DFT results

Si on Ga's site with added H near the interface of amorphous SiO2 on β-Ga2O3(-201) (β-Ga2O3, d = 2.5 Å from interface 1) was studied in DFT (r2SCAN) (remark: one site in one model; its depth differs with its charge; not checked against measurements), where its passivation reaction energy (negative if exothermic) exchanging atoms with H2 molecules (Fermi level at mid-gap of β-Ga2O3) equals -0.91 eV.